Calculated properties

Crystal; Symmetry; Case; Theory; Remark; Tensile surface stress averaged over directions [N/m]
K2PdS8O26; P-1; (001) surface, ending in O over O and K; r2SCAN; -; 0.0
Zr₆O; P-31m; (10-10) surface plane, terminated by 2 Zr, with Zr₂O beneath; r2SCAN; -; 2.4
Pd5B2; C2/c; (110) surface, ending in half a plane of Pd over PdB; r2SCAN; -; 0.9
Sn₃Te₂Se; P-3m1; (10-12) surface plane, Sn₃Te₂Se-terminated, with Sn₃Te₂Se beneath; r²SCAN+rVV10; -; -0.2
MnRu; Pm-3m; (111) surface plane, terminated by half a layer of Ru, with Mn beneath; r2SCAN; -; 1.7
La2Ir3Sb4; Pnma; (100) surface, ending in half a plane of La over Sb; r2SCAN; -; 1.7
rock-salt zirconium monoarsenide; -; (110) surface plane, terminated by half a layer of ZrAs, with ZrAs beneath; r2SCAN; -; 1.6
LaNiPN; P4/nmm; (101) surface plane, La-terminated, with Ni beneath; r2SCAN; -; 0.4
magnesium metal; Im-3m; (211) surface plane, terminated by half a layer of Mg, with Mg beneath; r2SCAN; -; 0.9
Sr₃CaRhO₆; R-3c; (11-20) surface plane, terminated by 2 Sr, with 2 O beneath; r2SCAN; -; 0.4
MnPd₄; I4/m; (110) surface plane, terminated by half a layer of Mn, with Pd beneath; r2SCAN; -; 1.4
Sr₅Sn₂P₆; Pbam; (110) surface plane, Sr-terminated, with P, Sr and SnP₂ beneath; r²SCAN+rVV10; -; -0.7
PuBr3-type dysprosium(III) chloride; -; (001) surface plane, Cl-terminated, with DyCl beneath; r²SCAN+rVV10; 4f levels left out; 0.9
inverse perovskite Ba3PbO; Pm-3m; (111) surface, ending in half a plane of O over Ba3Pb; r²SCAN+rVV10; -; 0.0
Y₅In₃; P6₃/mcm; (10-11) surface plane, Y-terminated, with In beneath; r2SCAN; -; 0.2
LiClO4·3H2O; P63mc; (10-10) surface, ending in half a plane of Li over 2 H; r²SCAN+rVV10; -; 0.0
Ta₂Au; P4₂/mnm; (001) surface plane, terminated by half a layer of Ta, with Ta₆Au₅ beneath; r2SCAN; -; 3.0
NpPt; Cmcm; (010) surface plane, Np-terminated, with Pt beneath; r2SCAN; -; 1.7
AgBiCu₂F₈; I422; (001) surface plane, terminated by half a layer of Cu, with 4 F beneath; r2SCAN; -; -1.3
BaRh2B2; I4/mmm; (103) surface, ending in Rh over B; r2SCAN; -; 0.7
BaSrZn₃; Cmcm; (0121) surface plane, Ba-terminated, with 2 Zn (out of Sr₂Zn₆), Ba, half a layer of Sr₂Zn₆, Ba, Sr₂Zn₄ (out of Sr₂Zn₆) and Ba beneath; r²SCAN+rVV10; -; 0.2
cubic antiperovskite Sr₃SnO; -; (111) surface plane, terminated by half a layer of O, with Sr₃Sn beneath; r²SCAN+rVV10; -; -0.4
LuV₂O₆; P-1; (100) surface plane, O-terminated, with O and V beneath; r²SCAN+U; -; -0.1
Zr6CuTe2; P-62m; (10-10) surface, ending in Zr over Te; r2SCAN; -; 0.6